Simulation summary

Calculations on the dissociative (e,2e) reaction of gas-phase AsH2(NiPr2) leading to neutral AsH(NiPr2) and the H⁺ ion with CCSD(T)//ωB97X-D3(BJ) (remark: not checked against measurements) yield a minimum energy thermochemically required for the reaction at 0 K of 16.37 eV.

Calculations on the gas-phase dissociative electron attachment e⁻ + SbH2(NiPr2) → SbH(NiPr2)⁻ + H with B2GP-PLYP-D3(BJ)//ωB97X-D3(BJ) (remark: not checked against measurements) yield a minimum energy thermochemically required for the reaction at 0 K of 1.47 eV.

With PBE0-D3(BJ)//ωB97X-D3(BJ), we obtain for the gas-phase dissociative ionization e⁻ + VEt3(OH) → VEt3 + OH⁺ + 2 e⁻ (remark: not checked against measurements) a minimum energy thermochemically required for the reaction at 0 K of 17.19 eV.

With ωB97M-V//ωB97X-D3(BJ), we obtain for the gas-phase ion-pair formation e⁻ + Hf(OMe)4(thf) → Hf(OMe)3(thf)⁺ + OCH3⁻ + e⁻ (thf: tetrahydrofuran) (remark: not checked against measurements) a minimum energy thermochemically required for the reaction at 0 K of 7.50 eV.

Calculations on the gas-phase dissociative electron attachment e⁻ + YPhCl2 → YPhCl⁻ (rearranged) + Cl with CCSD(T)//ωB97X-D3(BJ) (remark: not checked against measurements) yield a minimum energy thermochemically required for the reaction at 0 K of 3.98 eV.

With CCSD(T)//ωB97X-D3(BJ), we obtain for the gas-phase dissociative ionization e⁻ + SnMe2(CF3) → SnMe2 + CF3⁺ + 2 e⁻ (remark: not checked against measurements) a minimum energy thermochemically required for the reaction at 0 K of 10.75 eV.

Calculations on the gas-phase dissociative electron attachment e⁻ + NbF5(NHMe2) → NbF4(NHMe2) + F⁻ with ωB97M-V//ωB97X-D3(BJ) (remark: not checked against measurements) yield a minimum energy thermochemically required for the reaction at 0 K of 2.03 eV.

Calculations on the gas-phase dissociative electron attachment e⁻ + In(NH2)(NHtBu)2 → In(NH2)(NHtBu) + NHtBu⁻ with ωB97M-V//ωB97X-D3(BJ) (remark: not checked against measurements) yield a minimum energy thermochemically required for the reaction at 0 K of 2.13 eV.

With r2SCAN-D4//ωB97X-D3(BJ), we obtain for the gas-phase dissociative electron attachment e⁻ + V(OH)(OEt)3 → V(OEt)3 + OH⁻ (remark: not checked against measurements) a minimum energy thermochemically required for the reaction at 0 K of 2.64 eV.

Calculations on the gas-phase dissociative electron attachment e⁻ + CoCp(py) → Co(py) + Cp⁻ (py: pyridine) with r2SCAN-D4//ωB97X-D3(BJ) (remark: not checked against measurements) yield a minimum energy thermochemically required for the reaction at 0 K of 2.10 eV.

With PBE0-D3(BJ)//ωB97X-D3(BJ), we obtain for the gas-phase ion-pair formation e⁻ + SnCl2(NMe2)2 → SnCl2(NMe2)⁻ + NMe2⁺ (rearranged) + e⁻ (remark: not checked against measurements) a minimum energy thermochemically required for the reaction at 0 K of 4.87 eV.

With CCSD(T)//ωB97X-D3(BJ), we obtain for the gas-phase ion-pair formation e⁻ + ZnH(NMe2) → ZnH⁻ + NMe2⁺ (rearranged) + e⁻ (remark: not checked against measurements) a minimum energy thermochemically required for the reaction at 0 K of 8.09 eV.